Calculated properties

| Formula | Symmetry | Functional | Remark | Mixing energy relative to Ag$_2$Te$_2$O$_7$ and Na$_2$Te$_2$O$_7$ in the Imma structure [meV/atom] |
|---|---|---|---|---|
| AgNa$_3$Te$_4$O$_{14}$ | #12 | N12 | doubtful: it includes the strain energy of another functional's geometry | -1.821 |